DFT results

Within r2SCAN, IrNb$_2$Ta$_3$ [Cmmm] is found to have a mean Bader basin volume (Ta) of 16.3 Å³, a mean Bader basin volume (Nb) of 16.1 Å³ and a mean Bader basin volume (Ir) of 22.1 Å³.

Within r2SCAN, ZnSr$_2$SbO$_6$ [P2$_1$/c] is found to have a mean Bader basin volume (Sr) of 15.9 Å³, a mean Bader basin volume (Zn) of 8.0 Å³, a mean Bader basin volume (Sb) of 8.6 Å³ and a mean Bader basin volume (O) of 13.1 Å³.

TiRuIr2 [P4/mmm] was studied in r2SCAN, where its mean Bader basin volume (Ti) equals 8.4 Å³, its mean Bader basin volume (Ru) equals 14.5 Å³ and its mean Bader basin volume (Ir) equals 16.9 Å³.

Within r2SCAN, Pd$_6$GeBi [P4/mmm] is found to have a mean Bader basin volume (Pd) of 16.0 Å³, a mean Bader basin volume (Ge) of 13.7 Å³ and a mean Bader basin volume (Bi) of 18.8 Å³.

TiNi$_3$S$_4$ [P-43m] was studied in r2SCAN, where its mean Bader basin volume (Ni) equals 13.3 Å³, its mean Bader basin volume (Ti) equals 8.9 Å³ and its mean Bader basin volume (S) equals 25.1 Å³.

Within r2SCAN, RuW$_2$V$_3$ [P4/mmm] is found to have a mean Bader basin volume (V) of 9.8 Å³, a mean Bader basin volume (W) of 18.4 Å³ and a mean Bader basin volume (Ru) of 18.3 Å³.

Within r2SCAN, Al$_2$Ni$_3$ [P6$_3$/mmc] is found to have a mean Bader basin volume (Ni) of 16.2 Å³ and a mean Bader basin volume (Al) of 7.1 Å³.

Within r2SCAN+U, NpRb$_2$CsF$_8$ [I-4m2] is found to have a mean Bader basin volume (Cs) of 33.7 Å³, a mean Bader basin volume (Rb) of 26.2 Å³, a mean Bader basin volume (Np) of 14.2 Å³ and a mean Bader basin volume (F) of 15.7 Å³.

Within r2SCAN, Ag10In6Ga [P-31m] is found to have a mean Bader basin volume (Ag) of 19.8 Å³, a mean Bader basin volume (In) of 19.6 Å³ and a mean Bader basin volume (Ga) of 21.2 Å³.

InTa$_7$ [Cmmm] was studied in r2SCAN, where its mean Bader basin volume (Ta) equals 18.0 Å³ and its mean Bader basin volume (In) equals 21.1 Å³.

Within r2SCAN, LaNiRhGaAs [P4/nmm] is found to have a mean Bader basin volume (La) of 20.7 Å³, a mean Bader basin volume (Ni) of 13.2 Å³, a mean Bader basin volume (Rh) of 21.2 Å³, a mean Bader basin volume (Ga) of 15.0 Å³ and a mean Bader basin volume (As) of 19.5 Å³.

Within r2SCAN, Pt$_5$Pd$_5$V$_2$ [C2/m] is found to have a mean Bader basin volume (V) of 9.3 Å³, a mean Bader basin volume (Pd) of 14.7 Å³ and a mean Bader basin volume (Pt) of 17.0 Å³.

Within r2SCAN, AlPd$_3$Y$_2$Ge$_4$ [P-4m2] is found to have a mean Bader basin volume (Y) of 15.7 Å³, a mean Bader basin volume (Pd) of 21.0 Å³, a mean Bader basin volume (Al) of 8.2 Å³ and a mean Bader basin volume (Ge) of 20.0 Å³.

Cu$_{14}$Tl$_5$Se$_{10}$ [C2/m] was studied in r2SCAN, where its mean Bader basin volume (Tl) equals 30.0 Å³, its mean Bader basin volume (Cu) equals 12.8 Å³ and its mean Bader basin volume (Se) equals 25.3 Å³.

Within r2SCAN, AuCu$_4$La$_2$Ge$_3$ [P-4m2] is found to have a mean Bader basin volume (La) of 21.5 Å³, a mean Bader basin volume (Cu) of 14.7 Å³, a mean Bader basin volume (Au) of 22.2 Å³ and a mean Bader basin volume (Ge) of 20.1 Å³.

Within r2SCAN, Ga$_5$Ru$_6$Cr [Cmmm] is found to have a mean Bader basin volume (Cr) of 9.6 Å³, a mean Bader basin volume (Ru) of 16.3 Å³ and a mean Bader basin volume (Ga) of 10.9 Å³.

Within r2SCAN+U, CrNa$_2$KF$_6$ [P2$_1$/c] is found to have a mean Bader basin volume (K) of 19.5 Å³, a mean Bader basin volume (Na) of 8.7 Å³, a mean Bader basin volume (Cr) of 7.5 Å³ and a mean Bader basin volume (F) of 15.7 Å³.

Within r2SCAN, Sb$_2$O$_3$ [P2$_1$/c] is found to have a mean Bader basin volume (Sb) of 21.7 Å³ and a mean Bader basin volume (O) of 16.0 Å³.

3R-NbS$_2$ was studied in r2SCAN+rVV10, where its mean Bader basin volume (Nb) equals 12.6 Å³ and its mean Bader basin volume (S) equals 23.3 Å³.

SnV$_8$ [I4/mmm] was studied in r2SCAN, where its mean Bader basin volume (V) equals 13.3 Å³ and its mean Bader basin volume (Sn) equals 22.0 Å³.

Within r2SCAN, W$_7$V [P4/mmm] is found to have a mean Bader basin volume (V) of 10.1 Å³ and a mean Bader basin volume (W) of 16.4 Å³.

Zn$_2$LaSi$_2$ [P4/mmm] was studied in r2SCAN, where its mean Bader basin volume (La) equals 21.6 Å³, its mean Bader basin volume (Zn) equals 16.0 Å³ and its mean Bader basin volume (Si) equals 20.0 Å³.

Within r2SCAN+rVV10, PaRa$_2$P$_3$ [C2/m] is found to have a mean Bader basin volume (Ra) of 32.3 Å³, a mean Bader basin volume (Pa) of 21.6 Å³ and a mean Bader basin volume (P) of 34.0 Å³.

Zn$_4$IrRhSi$_2$ [P-6m2] was studied in r2SCAN, where its mean Bader basin volume (Rh) equals 19.1 Å³, its mean Bader basin volume (Ir) equals 23.0 Å³, its mean Bader basin volume (Zn) equals 12.5 Å³ and its mean Bader basin volume (Si) equals 12.2 Å³.

Na2InPuBr8 [P2/m] was studied in r2SCAN+U, where its mean Bader basin volume (Na) equals 9.9 Å³, its mean Bader basin volume (In) equals 15.5 Å³, its mean Bader basin volume (Pu) equals 22.0 Å³ and its mean Bader basin volume (Br) equals 40.9 Å³.

YPO$_4$ [Cmcm] was studied in r2SCAN, where its mean Bader basin volume (Y) equals 12.3 Å³, its mean Bader basin volume (P) equals 2.7 Å³ and its mean Bader basin volume (O) equals 14.4 Å³.

Within r2SCAN, U$_3$NaK$_4$O$_{12}$ [Im-3m] is found to have a mean Bader basin volume (K) of 19.2 Å³, a mean Bader basin volume (Na) of 8.6 Å³, a mean Bader basin volume (U) of 14.1 Å³ and a mean Bader basin volume (O) of 16.2 Å³.

Am(BH4)2 [Fdd2] was studied in r2SCAN, where its mean Bader basin volume (Am) equals 21.7 Å³, its mean Bader basin volume (B) equals 3.8 Å³ and its mean Bader basin volume (H) equals 9.9 Å³.

Within r2SCAN+rVV10, YLaS$_3$ [Pnma] is found to have a mean Bader basin volume (La) of 21.5 Å³, a mean Bader basin volume (Y) of 14.0 Å³ and a mean Bader basin volume (S) of 29.9 Å³.

Ba2Mg6Al [C2/m] was studied in r2SCAN, where its mean Bader basin volume (Ba) equals 32.1 Å³, its mean Bader basin volume (Mg) equals 25.4 Å³ and its mean Bader basin volume (Al) equals 51.0 Å³.

Within r2SCAN+rVV10, CrGeTe$_4$ [Imma] is found to have a mean Bader basin volume (Cr) of 11.8 Å³, a mean Bader basin volume (Ge) of 17.4 Å³ and a mean Bader basin volume (Te) of 34.3 Å³.

Sn$_6$Mg$_5$La$_4$ [Cmc2$_1$] was studied in r2SCAN, where its mean Bader basin volume (La) equals 25.8 Å³, its mean Bader basin volume (Mg) equals 8.3 Å³ and its mean Bader basin volume (Sn) equals 48.1 Å³.